Calculated properties

At the G0W0@ωB97X-D3(BJ)//ωB97X-D3(BJ) level, gaseous NbMe4 (name: tetramethylniobium) (remark: not checked against measurements) shows a binding energy of occupied level 7, counted from the highest, with levels of like energy grouped of 21.4 eV.

At the G0W0@ωB97X-D3(BJ)//ωB97X-D3(BJ) level, gaseous PdO (name: palladium monoxide) (remark: not checked against measurements) shows a binding energy of occupied level 7, counted from the highest, with levels of like energy grouped of 11.6 eV, a binding energy of occupied level 8, counted from the highest, with levels of like energy grouped of 11.8 eV, a binding energy of occupied level 9, counted from the highest, with levels of like energy grouped of 12.4 eV, a binding energy of occupied level 10, counted from the highest, with levels of like energy grouped of 13.5 eV, a binding energy of occupied level 11, counted from the highest, with levels of like energy grouped of 25.8 eV and a binding energy of occupied level 12, counted from the highest, with levels of like energy grouped of 28.5 eV.

At the G0W0@ωB97X-D3(BJ)//ωB97X-D3(BJ) level, gaseous GeH(NMe2)2 (name: bis(dimethylamido)hydridogermanium) (remark: not checked against measurements) shows a binding energy of occupied level 7, counted from the highest, with levels of like energy grouped of 11.7 eV, a binding energy of occupied level 8, counted from the highest, with levels of like energy grouped of 11.9 eV, a binding energy of occupied level 9, counted from the highest, with levels of like energy grouped of 13.1 eV, a binding energy of occupied level 10, counted from the highest, with levels of like energy grouped of 13.8 eV, a binding energy of occupied level 11, counted from the highest, with levels of like energy grouped of 14.3 eV and a binding energy of occupied level 12, counted from the highest, with levels of like energy grouped of 14.9 eV.

According to G0W0@ωB97X-D3(BJ)//ωB97X-D3(BJ), gaseous SiClI2 (name: chlorodiiodosilyl radical) (remark: not checked against measurements) has a binding energy of occupied level 7, counted from the highest, with levels of like energy grouped of 11.5 eV, a binding energy of occupied level 8, counted from the highest, with levels of like energy grouped of 11.7 eV, a binding energy of occupied level 9, counted from the highest, with levels of like energy grouped of 12.7 eV, a binding energy of occupied level 10, counted from the highest, with levels of like energy grouped of 13.2 eV, a binding energy of occupied level 11, counted from the highest, with levels of like energy grouped of 13.4 eV and a binding energy of occupied level 12, counted from the highest, with levels of like energy grouped of 13.8 eV.

At the G0W0@ωB97X-D3(BJ)//ωB97X-D3(BJ) level, gaseous ScF2 (name: scandium difluoride) (remark: not checked against measurements) shows a binding energy of occupied level 7, counted from the highest, with levels of like energy grouped of 40.1 eV and a binding energy of occupied level 9, counted from the highest, with levels of like energy grouped of 40.6 eV.

According to G0W0@ωB97X-D3(BJ)//ωB97X-D3(BJ), gaseous GaCl(NEt2) (name: chloro(diethylamido)gallium) (remark: not checked against measurements) has a binding energy of occupied level 7, counted from the highest, with levels of like energy grouped of 12.4 eV, a binding energy of occupied level 8, counted from the highest, with levels of like energy grouped of 12.8 eV, a binding energy of occupied level 9, counted from the highest, with levels of like energy grouped of 13.2 eV, a binding energy of occupied level 10, counted from the highest, with levels of like energy grouped of 13.7 eV, a binding energy of occupied level 11, counted from the highest, with levels of like energy grouped of 13.8 eV and a binding energy of occupied level 12, counted from the highest, with levels of like energy grouped of 14.2 eV.

At the G0W0@ωB97X-D3(BJ)//ωB97X-D3(BJ) level, gaseous Rh(hfac)(CO) (name: carbonyl(hexafluoroacetylacetonato)rhodium) (remark: not checked against measurements) shows a binding energy of occupied level 7, counted from the highest, with levels of like energy grouped of 12.7 eV, a binding energy of occupied level 8, counted from the highest, with levels of like energy grouped of 14.5 eV, a binding energy of occupied level 9, counted from the highest, with levels of like energy grouped of 15.0 eV, a binding energy of occupied level 10, counted from the highest, with levels of like energy grouped of 15.1 eV, a binding energy of occupied level 11, counted from the highest, with levels of like energy grouped of 15.5 eV and a binding energy of occupied level 12, counted from the highest, with levels of like energy grouped of 15.6 eV.

According to G0W0@ωB97X-D3(BJ)//ωB97X-D3(BJ), gaseous GeCl2(NMe2) (name: dichloro(dimethylamido)germanium) (remark: not checked against measurements) has a binding energy of occupied level 7, counted from the highest, with levels of like energy grouped of 12.3 eV, a binding energy of occupied level 8, counted from the highest, with levels of like energy grouped of 12.5 eV, a binding energy of occupied level 9, counted from the highest, with levels of like energy grouped of 12.8 eV, a binding energy of occupied level 10, counted from the highest, with levels of like energy grouped of 13.0 eV, a binding energy of occupied level 11, counted from the highest, with levels of like energy grouped of 13.1 eV and a binding energy of occupied level 12, counted from the highest, with levels of like energy grouped of 13.4 eV.

According to G0W0@ωB97X-D3(BJ)//ωB97X-D3(BJ), gaseous CF3COF (name: trifluoroacetyl fluoride) has a binding energy of occupied level 7, counted from the highest, with levels of like energy grouped of 18.5 eV and a binding energy of occupied level 8, counted from the highest, with levels of like energy grouped of 18.8 eV.

According to G0W0@ωB97X-D3(BJ)//ωB97X-D3(BJ), gaseous OAc (name: the neutral radical of the acetato ligand) (remark: not checked against measurements) has a binding energy of occupied level 7, counted from the highest, with levels of like energy grouped of 16.7 eV, a binding energy of occupied level 8, counted from the highest, with levels of like energy grouped of 16.9 eV, a binding energy of occupied level 9, counted from the highest, with levels of like energy grouped of 17.2 eV, a binding energy of occupied level 10, counted from the highest, with levels of like energy grouped of 17.5 eV, a binding energy of occupied level 11, counted from the highest, with levels of like energy grouped of 18.8 eV and a binding energy of occupied level 12, counted from the highest, with levels of like energy grouped of 19.2 eV.

At the G0W0@ωB97X-D3(BJ)//ωB97X-D3(BJ) level, gaseous Fe(CO)3(NH3) (name: amminetricarbonyliron) (remark: not checked against measurements) shows a binding energy of occupied level 7, counted from the highest, with levels of like energy grouped of 13.6 eV, a binding energy of occupied level 8, counted from the highest, with levels of like energy grouped of 13.7 eV, a binding energy of occupied level 9, counted from the highest, with levels of like energy grouped of 13.9 eV, a binding energy of occupied level 10, counted from the highest, with levels of like energy grouped of 14.8 eV, a binding energy of occupied level 11, counted from the highest, with levels of like energy grouped of 15.1 eV and a binding energy of occupied level 12, counted from the highest, with levels of like energy grouped of 15.5 eV.

At the G0W0@ωB97X-D3(BJ)//ωB97X-D3(BJ) level, gaseous Mn(iPr-amd) (name: (N,N'-diisopropylacetamidinato)manganese) (remark: not checked against measurements) shows a binding energy of occupied level 7, counted from the highest, with levels of like energy grouped of 10.9 eV, a binding energy of occupied level 8, counted from the highest, with levels of like energy grouped of 11.2 eV, a binding energy of occupied level 9, counted from the highest, with levels of like energy grouped of 11.7 eV, a binding energy of occupied level 10, counted from the highest, with levels of like energy grouped of 11.9 eV, a binding energy of occupied level 11, counted from the highest, with levels of like energy grouped of 12.1 eV and a binding energy of occupied level 12, counted from the highest, with levels of like energy grouped of 12.1 eV.